Simulation summary

monoclinic LiBeN in P2_1/c, gadolinium-for-lithium substitution (GdLi), in the growth that favours it most | r2SCAN with HSE06 band edges (remark: further charges may be stable) | defect formation enthalpy with the Fermi energy at midgap: 1.49 eV
monoclinic InTa(PO4)2(SO4) in Cc, magnesium-for-indium substitution (MgIn), in the growth that favours it most | r2SCAN with HSE06 band edges (remark: further charges may be stable) | defect formation enthalpy with the Fermi energy at midgap: 0.56 eV
rhombohedral Mg3TeO6 in R3, fluorine-for-oxygen substitution (FO), site 9b at 0.05 0.37 0.28, in the growth that favours it most | r2SCAN with HSE06 band edges | defect formation enthalpy with the Fermi energy at midgap: 0.45 eV
tetragonal La4Si2O7Se3 in I4_1/amd, nitrogen-for-oxygen substitution (NO), site 8e at 0 0.25 0.14, in the growth that favours it most | r2SCAN with HSE06 band edges | defect formation enthalpy with the Fermi energy at midgap: 0.38 eV